{"compound": "Co3C", "space_group": "Pnma", "method": "DFT (r2SCAN)", "shear modulus μ [GPa]": 72, "Young's modulus [GPa]": 198}
{"compound": "aluminum nitride (0001)A [P63mc] covered by tantalum hemicarbide (0001) [P-3m1], fit 2", "method": "r2SCAN+rVV10 with HSE06 band edges", "remark": "this method failed a lab check: a barrier's change between two metals on one substrate", "Schottky barrier Φ_n [eV]": 2.39, "Schottky barrier Φ_p [eV]": 3.25}
{"compound": "barium aluminate (0001) [P6322]/germanium monosulfide (100) [Pnma] stack", "method": "r2SCAN+rVV10 with HSE06 band edges", "valence band offset of the film with respect to the substrate [eV]": -3.78, "conduction band offset of the film with respect to the substrate [eV]": 0.165}
{"compound": "La2Pd2O5(100) [P42/m]/lanthanum oxide (0001) [P-3m1] stack", "method": "r2SCAN+rVV10 with HSE06 band edges", "valence band offset of the film with respect to the substrate [eV]": 0.376, "conduction band offset of the film with respect to the substrate [eV]": -2.04}
{"compound": "antimony selenide (100) [Pnma] grown on silicon nitride (10-10) [P63/m]", "method": "r2SCAN+rVV10", "work of separation [J m-2]": 0.745, "shortest nearest-neighbor distance across the interface [angstrom]": 2.06, "interface dipole potential step ΔV [eV]": -1.25}
{"compound": "silicon nitride (10-10) [P31c] covered by ZrW2(110) [Fd-3m]", "method": "r2SCAN+rVV10 with HSE06 band edges", "remark": "this method failed a lab check: a barrier's change between two metals on one substrate", "Schottky barrier Φ_n [eV]": 3.99, "Schottky barrier Φ_p [eV]": 2.15}
{"compound": "Na3OCl(100) [Pm-3m]/strontium titanate (100) [Pm-3m] stack", "method": "r2SCAN+rVV10 with HSE06 band edges", "valence band offset of the film with respect to the substrate [eV]": -0.486, "conduction band offset of the film with respect to the substrate [eV]": -0.160}
{"compound": "bilayer with WSi2N4 on top of molybdenum ditelluride", "method": "HSE06 with r2SCAN's spin-orbit shift", "calculated energy gap of the bottom layer [eV]": 1.37, "calculated energy gap of the top layer [eV]": 2.73}
{"compound": "scandium(III) selenide (001) [Fddd] grown on copper gallium sulfide (110) [I-42d]", "method": "r2SCAN+rVV10", "work of separation [J m-2]": 1.17, "shortest nearest-neighbor distance across the interface [angstrom]": 2.40, "interface dipole potential step ΔV [eV]": -0.491}
{"compound": "yttrium hexaboride (111) [Pm-3m] grown on beryllium telluride (110) [F-43m]", "method": "r2SCAN+rVV10", "remark": "this method failed a lab check: work of separation", "work of separation [J m-2]": 0.424}
{"compound": "AgScSe2(10-10) [P-3m1] covered by Hf3Al3C5(0001) [P63/mmc]", "method": "r2SCAN+rVV10 with HSE06 band edges", "remark": "this method failed a lab check: a barrier's change between two metals on one substrate", "Schottky barrier Φ_n [eV]": 0.504, "Schottky barrier Φ_p [eV]": 0.847}
{"compound": "yttrium orthoferrite (110) [Pnma] covered by Ti2AlC(0001) [P63/mmc]", "method": "r2SCAN+rVV10 with HSE06 band edges", "remark": "this method failed a lab check: a barrier's change between two metals on one substrate", "Schottky barrier Φ_n [eV]": 0.950, "Schottky barrier Φ_p [eV]": 2.68}